{"compound": "α-cristobalite SiO2(101) with 4.9 single silanols per nm²", "system": "C atom (bonded to 2 H, O and C; one of 4 alike) of intact adsorbed Hf(OEt)4, coverage 0.61 per nm²", "method": "PBEsol ΔSCF on r²SCAN+rVV10 geometries", "remark": "not checked against measurements; at best metastable, as a reacted form is lower", "core-level C 1s binding-energy shift (relative to C bonded to 2 H, O and C in gaseous Hf(OEt)4) [eV]": -0.47}
{"compound": "the reaction CHNH* → HCN* + H* on Co/Si-terminated CoSi(100)", "method": "rev-vdW-DF2", "N-H bond length in the transition state (breaking bond) [Å]": 1.55, "magnitude of the imaginary frequency at the transition state in the rigid-slab approximation [cm⁻¹]": 919, "Bader charge on the adsorbate in the transition state (net) [e]": -1.61, "change in forward activation energy on including zero-point energy [eV]": -0.17}